Simulation summary

formula & symmetry & case & functional & frequency at which the normalised accumulated lattice thermal conductivity reaches 50% [cm⁻¹] & frequency at which the normalised accumulated lattice thermal conductivity reaches 90% [cm⁻¹] \\
\hline
Ag$_2$ScAlO$_4$ & P$\bar{3}$m1 & T = 300 K & r²SCAN & 104 & 290 \\
NaP & P2$_1$2$_1$2$_1$ & T = 300 K & r²SCAN & 44 & 143 \\